First-principles data

PBE0-1/3 run on C36H30S6 [P-1, #2] finished: calculated smallest valence-to-conduction band gap at the same k-point = 2.823 eV